formula, case, theory, result
product complex (PC) for the ligand exchange PtF6(g) + AlH3(g) → PtHF5(g) + AlH2F(g), 2S+1 = 3, ωB97X-D3(BJ), Al–F distance (bond formed in the reaction) 1.65 Å; Al-F Mayer bond order (bond formed by the reaction) 1.12
the reactant complex of the gas-phase ligand exchange RhF6 + AlH(CH3)2 → RhHF5 + Al(CH3)2F, quartet, ωB97X-D3(BJ), Al–F distance (bond formed in the reaction) 1.87 Å; Al-F Mayer bond order (bond formed by the reaction) 0.50
gas-phase MoF6···Al(CH3)2Cl adduct formed prior to ligand exchange to MoClF5 and Al(CH3)2F, spin singlet, ωB97X-D3(BJ), Al–F distance (bond formed in the reaction) 2.13 Å; Al-F Mayer bond order (bond formed by the reaction) 0.18
WF6 + Al(CH3)2Cl → WClF5 + Al(CH3)2F ligand-exchange transition state in the gas phase, step 2 of 2 on the singlet surface, ωB97X-V, Al–F distance (bond formed in the reaction) 1.71 Å; Al-F Mayer bond order (bond formed by the reaction) 0.86
gaseous AlF3(py), name: trifluoro(pyridine)aluminium, ωB97X-D3(BJ), central atom–ligand distance d(Al–F) 1.664 Å; interatomic distance d(Al-N) 1.973 Å; smallest angle subtended at aluminum by two bonded fluorine atoms 115 deg; largest F–Al–F bond angle 118 deg; min ∠F-Al-N 101 deg; maximum F–Al–N valence angle 104 deg